gallium mononitride (GaN), complex formed by a scandium atom occupying a gallium lattice site and a gallium vacancy (Sc_{Ga}–V_{Ga}), charge 0, spin 3/2, about Cs symmetry, nucleus: Ga with 4 N at 1.93 to 1.95 Å, 1.93 Å from the atom with the most spin, mean of 2 alike / r2SCAN on HSE06 geometries / quadrupole coupling eQVzz/h of ⁶⁹Ga 10.4 MHz / net spin on the atom (in its Voronoi cell) -0.007 electrons